- Zn2Ge3O8 in P4332, neutral Ge vacancy defect (Vac_Ge), Ge-rich: DFT (r2SCAN) unrelaxed E_form 12.04 eV, total magnetic moment change ΔM 2 μB
- As2O5 in P41212, W on As's site, site 4a at 0.1 0.1 0, in equilibrium with the phases into which the crystal would decompose: r2SCAN with HSE06 band edges (remark: further charges may be stable) formation energy at the VBM for charge state +1 -1.86 eV, formation energy at the VBM for charge state 0 0.99 eV